{"formula": "MoRuAu", "sg": "I4mm", "xc": "PET-OMAD-S (machine-learned potential)", "cell volume per atom [Å3/atom]": 15.4}
{"formula": "YBaNO", "sg": "P4/mmm", "xc": "SevenNet-0 (machine-learned potential)", "softest optical mode frequency at q = 0 (negative if unstable) [cm-1]": -286.3}
{"formula": "Ga2Ag3", "sg": "P-3m1", "xc": "HSE06", "cell volume per atom [Å3/atom]": 18.6}
{"formula": "NaVI3", "sg": "P63/mmc", "xc": "r²SCAN", "remark": "not the ground state", "cell volume per atom [Å3/atom]": 37.6}
{"formula": "CuPt3", "sg": "P4/mmm", "case": "using the Au3Cu cell parameters", "xc": "TPSS", "near-Fermi-level density of states (DOS, window half-width ≈ 0.2 eV) [states/eV per atom]": 1.679, "mean Fermi velocity ⟨vF⟩ [10⁵ m/s]": 2.701}
{"formula": "HgCd4Se2Te3", "sg": "R3m", "xc": "EV93", "orientationally averaged effective hole mass (harmonic average) [mₑ]": 0.183}
{"formula": "GaAl3N3P", "sg": "Amm2", "xc": "vdW-DF3-opt2", "Debye temperature derived from elastic moduli [K]": 680.0}
{"formula": "AlZn2MgCa", "sg": "I-4m2", "case": "+0.75% (001) biaxial strain", "xc": "PET-OMat-S (machine-learned potential)", "cell volume per atom [Å3/atom]": 21.1}
{"formula": "Mo2TaZr", "sg": "Fm-3m", "xc": "PBEsol", "near-Fermi-level density of states (DOS, window half-width ≈ 0.2 eV) [states/eV per atom]": 1.129, "mean Fermi velocity ⟨vF⟩ [10⁵ m/s]": 5.365, "shear modulus (VRH average) [GPa]": 48.34, "Young's modulus E in the Hill approximation [GPa]": 134.4, "single-crystal elastic constant C11 [GPa]": 306.1, "single-crystal elastic constant C12 [GPa]": 151.2}
{"formula": "PdAg", "sg": "Fd-3m", "xc": "BEEF-vdW", "relative energy E_rel vs. the CuPt-type polymorph [meV/atom]": 1.66}
{"formula": "TaNbCo4Al6", "sg": "I4/mmm", "xc": "PET-OMat-S (machine-learned potential)", "E_form [eV/atom]": -0.49}
{"formula": "Ba2Fe2Rh2As3P", "sg": "C2", "xc": "r²SCAN", "cell volume per atom [Å3/atom]": 20.2}
{"formula": "TaInO4", "sg": "Cmmm", "xc": "HSE06", "computed direct band gap [eV]": 4.087}
{"formula": "ZnCuRhY", "sg": "F-43m", "xc": "PBEsol", "computed energy band gap [eV]": 0.00}
{"formula": "In4CdP4Se", "sg": "R3m", "xc": "HSE06", "computed energy band gap [eV]": 1.20}
{"formula": "Zn5S2Se2Te", "sg": "I-4m2", "xc": "r²SCAN+D3(BJ)", "cell volume per atom [Å3/atom]": 22.1}
{"formula": "Fe4Pt5", "sg": "I4/mmm", "xc": "MACE-MPA-0 (machine-learned potential)", "remark": "doubtful: the cell is unstable against strain in DFT", "incompressibility [GPa]": 209}
{"formula": "Zn4BeS3Te2", "sg": "R3m", "xc": "PET-OMat-S (machine-learned potential)", "cell volume per atom [Å3/atom]": 22.6}
{"formula": "GaIn2Na3O6", "sg": "C2/m", "xc": "PBEsol", "E_form [eV/atom]": -1.67}
{"formula": "Mg7Se2Te5", "sg": "R3m", "xc": "PBEsol", "cell volume per atom [Å3/atom]": 31.2}
{"formula": "Hg3Cd3Se2Te4", "sg": "C222", "xc": "PBEsol+D3(BJ)", "cell volume per atom [Å3/atom]": 31.6}
{"formula": "InAlPAs", "sg": "Pmm2", "case": "+0.75% uniaxial strain along [001]", "xc": "evGW0@r²SCAN", "computed energy band gap [eV]": 1.73}
{"formula": "HgZr2N", "sg": "Cmcm", "xc": "optB88-vdW", "near-Fermi-level density of states (DOS, window half-width ≈ 0.2 eV) [states/eV per atom]": 0.544}
{"formula": "AlAgMg2Se4", "sg": "I-42m", "case": "+1.6% (001) biaxial strain", "xc": "PBEsol", "softest optical mode frequency at q = 0 (negative if unstable) [cm-1]": 43.28, "mean electronic dielectric constant ε∞": 5.861, "long-wavelength refractive index n∞ averaged over polarisation directions": 2.421, "Δn (ne − no)": -0.081}